DFT results

Task: estimate the optB88-vdW result for tetragonal Mg<sub>9</sub>In<sub>4</sub> (I4/m).
Answer: density of states within about 0.4 eV of the Fermi level 0.381 states/eV per atom

Q: What does HSE give for Ta-site Mo in tetragonal TaRuPt<sub>2</sub> (P4/mmm) (1 in 8)?
A: The density of states within about 0.4 eV of the Fermi level is 0.453 states/eV per atom.

Q: What does r²SCAN+SOC give for hexagonal NbNi<sub>2</sub>Al (P6<sub>3</sub>/mmc)?
A: The density of states within about 0.4 eV of the Fermi level is 0.522 states/eV per atom.

Q: What does HSEsol give for Pd-site Cd in L12 TiPd<sub>3</sub> (Pm-3m) (1 in 24)?
A: The density of states within about 0.4 eV of the Fermi level is 0.759 states/eV per atom.

Task: estimate the r²SCAN result for Rh-site Ir in tetragonal EuRhAl<sub>4</sub>Si<sub>2</sub> (P4/mmm) (1 in 4).
Answer: density of states within about 0.4 eV of the Fermi level 0.427 states/eV per atom, spin polarisation near the Fermi level 46.55 %, net spin moment of the cell 27.43 μB and largest spin moment on one atom 6.825 μB

Task: estimate the GGA-PBEsol result for tetragonal Ta<sub>2</sub>NbMo<sub>3</sub> (P4/mmm).
Answer: density of states within about 0.4 eV of the Fermi level 0.720 states/eV per atom

Task: estimate the r²SCAN-L result for orthorhombic MgZr<sub>2</sub>N<sub>3</sub> (Pnma).
Answer: density of states within about 0.4 eV of the Fermi level 0.172 states/eV per atom

Task: estimate the GGA-PBEsol result for tetragonal Y<sub>4</sub>Hf<sub>4</sub>Zn<sub>7</sub>Cd (I4/mmm) (close pair).
Answer: density of states within about 0.4 eV of the Fermi level 0.725 states/eV per atom and interaction energy of the pair (negative for attraction) -0.060 eV

Task: estimate the GGA-PBEsol result for the neutral N vacancy in cubic ZrTi<sub>3</sub>N (Pm-3m) (35-atom cell).
Answer: density of states within about 0.4 eV of the Fermi level 0.982 states/eV per atom

Task: estimate the GGA-PBEsol result for Pt substituting for Cu (9-fold site) in Sc3Cu4Sn2 (P31m) (1 in 12).
Answer: density of states within about 0.4 eV of the Fermi level 0.606 states/eV per atom

Q: What does SCAN+rVV10 give for TaMo3C2N2 (P-6m2)?
A: The density of states within about 0.4 eV of the Fermi level is 0.246 states/eV per atom.

Q: What does optB88-vdW give for Ge-site Pt in orthorhombic copper germanium sulfide (Imm2) (1 in 5)?
A: The density of states within about 0.4 eV of the Fermi level is 0.272 states/eV per atom.